First-principles data

[DFT-r2SCAN] Ba2PdCuAl6 in R-3m, Ca substituting for Ba, 1 in 8: lattice constant a = 6.619 Å, lattice parameter c = 17.79 Å, average distance from the impurity site to the 22 nearest atoms = 3.782 Å, per-atom volume change ΔV/V_0 = -1.194 %
[DFT-HSE06] Ga₂ZnCu₉ in #123, V_Zn⁰, 48 atoms/cell: N(E) within ~0.4 eV of E_F = 0.218 states/eV per atom
[DFT-r2SCAN] Ni₅Sc₄Ca in #123, (110) surface plane, 9.0 Å thick: WF = 3.33 eV
[EAM (force field)] vanadium in #227, (111) surface plane, 9.9 Å thick: surface energy = 2.46 J/m²; vs experimental value: V (bcc, Im-3m): mean surface energy = 2.5 J/m²
[DFT-HSE06] Al₅Ga₂Sb₇ in #160, V_Ga⁰ (site 2 of 2), vs. pure elements, 42 atoms/cell (remark: doubtful: it includes the strain energy of another functional's geometry): E_form = 3.16 eV
[HISS] LiH₂N in #15, two-dimensional structure, 1 monolayer: theoretical bandgap = 4.79 eV
[DFT-PBEsol] Ga₂RhSr₆ in #157: N(E) within ~0.4 eV of E_F = 0.762 states/eV per atom
[DFT (LDA)] Ga₂SbBi in #115, Ga_Sb⁰, vs. pure elements, 32 atoms/cell (remark: doubtful: it includes the strain energy of another functional's geometry): E_form = 0.77 eV
[AM05] SrBa₂S₃ in #164, (10-10) surface plane, 7.6 Å thick: E_vac − E_CBM = 1.86 eV
[r2SCAN+rVV10] PdZr₂Hf in #123, Ni_Pd, 1 out of 8: N(E) within ~0.4 eV of E_F = 0.902 states/eV per atom
[PET-OMat-S (machine-learned potential)] Al₃CuNiPdZr₃ in #174: enthalpy of formation = -0.61 eV/atom
[DFT-r2SCAN] GaIn₃As₃P in #123: lattice constant a = 3.938 Å, lattice parameter c = 11.09 Å, density = 6.466 g cm⁻³, average distance from each atom to its closest neighbor = 2.714 Å, average nearest-neighbor distance around Ga (CN = 6) = 2.740 Å